Calculations on polar orthorhombic (Pca21) ZrO2 with uncompensated vacancies on 1.56% of the O sites ((001) film at 0% biaxial strain, Zr32O63 cell, single domain, axis 1 the long one and 3 along the polarization as counted from fluorite) with GGA-PBEsol (remark: not checked against measurements) yield a piezoelectric constant e33 of -1.74 C/m², a piezoelectric constant e31 of -1.46 C/m², a piezoelectric constant e32 of -1.77 C/m², a piezoelectric constant e15 of -0.24 C/m² and a piezoelectric constant e24 of 0.77 C/m².

Calculations on Mg-doped wurtzite Al₀.₇₅Sc₀.₂₅N with 12.5% cation substitution and compensating N vacancies on 4.17% of N sites (stress-free, Al₃₀Sc₁₂Mg₆N₄₆ SQS supercell, one configuration, monodomain) with LDA (remark: not checked against measurements) yield a piezoelectric constant e33 of 2.80 C/m², a piezoelectric constant e31 of -0.70 C/m², a piezoelectric constant e15 of -0.24 C/m² and a piezoelectric constant e31,f of a clamped film of -2.73 C/m².

Calculations on polar orthorhombic HfO₂ (space group Pca2_1) with 3.12% of the cations replaced by La and 1.56% of the anions replaced by F (stress-free, one Hf₃₁LaO₆₃F SQS, monodomain, 1 = long axis, 3 = polarization direction with fluorite as the nonpolar reference) with LDA (remark: not checked against measurements) yield a piezoelectric constant e33 of -1.51 C/m², a piezoelectric constant e31 of -1.26 C/m², a piezoelectric constant e32 of -1.31 C/m², a piezoelectric constant e15 of -0.14 C/m² and a piezoelectric constant e24 of 0.70 C/m².

Calculations on wurtzite Al₀.₆₇Sc₀.₃₃N:Hf with 12.5% cation-site substitution and 4.17% of cation sites vacant for charge compensation (stress-free, Al₂₄Sc₁₆Hf₆N₄₈ SQS supercell, one configuration, monodomain) with LDA (remark: not checked against measurements; functionals disagree widely) yield a piezoelectric constant e33 of 4.32 C/m².

Calculations on polar orthorhombic (Pca21) HfO₂ with Ce on 6.25% of the cation sites (film orientation (001), biaxial strain +1%, alloy model: one Hf₃₀Ce₂O₆₄ SQS, domain state: single, tensor axes: 1 = long axis, 3 = P direction from the fluorite reference) with LDA (remark: not checked against measurements) yield a piezoelectric constant e33 of -1.82 C/m², a piezoelectric constant e31 of -1.62 C/m², a piezoelectric constant e32 of -1.44 C/m², a piezoelectric constant e15 of -0.24 C/m² and a piezoelectric constant e24 of 0.64 C/m².

With LDA, we obtain for polar orthorhombic (Pca21) HfO₂ with Sr on 3.12% of the cation sites and compensating vacancies on 1.56% of the O sites (film orientation (111), biaxial strain +2%, alloy model: one Hf₃₁SrO₆₃ SQS, domain state: single, tensor axes: 1 = long axis, 3 = P direction from the fluorite reference) (remark: not checked against measurements) a piezoelectric constant e33 of -1.28 C/m², a piezoelectric constant e31 of -1.60 C/m², a piezoelectric constant e32 of -1.50 C/m², a piezoelectric constant e15 of -0.29 C/m² and a piezoelectric constant e24 of 0.65 C/m².

With HSE, we obtain for wurtzite Al₀.₆₇Sc₀.₃₃N co-doped with Zn (2.08% of cation sites) and Ti (2.08% of cation sites) (stress-free, Al₃₀Sc₁₆TiZnN₄₈ SQS supercell, one configuration, monodomain) (remark: not checked against measurements) a piezoelectric constant e33 of 2.65 C/m², a piezoelectric constant e31 of -0.70 C/m², a piezoelectric constant e15 of -0.22 C/m² and a piezoelectric constant e31,f of a clamped film of -2.49 C/m².

With GGA-PBEsol, we obtain for polar orthorhombic (Pca21) ZrO2 with Sr on 3.12% of the cation sites and compensating vacancies on 1.56% of the O sites ((111) film at -1% biaxial strain, one quasi-random Zr31SrO63 cell, single domain, axis 1 the long one and 3 along the polarization as counted from fluorite) (remark: not checked against measurements) a piezoelectric constant e33 of -1.75 C/m², a piezoelectric constant e31 of -1.22 C/m², a piezoelectric constant e32 of -1.94 C/m², a piezoelectric constant e15 of -0.20 C/m² and a piezoelectric constant e24 of 0.70 C/m².